Calculated properties

Crystal  Space group  Method  Remark  Energy of mixing from Mo and Au in the Im-3m structure [meV/atom]
MoAu  Pm-3m  WC  doubtful: it includes the strain energy of another functional's geometry  555.3